DFT results

orthorhombic Ru2PtNiAl4 (space group Pmm2, #25) was studied in HSE06, where its average DOS within approximately ±0.4 eV of the Fermi level equals 0.176 states/eV per atom.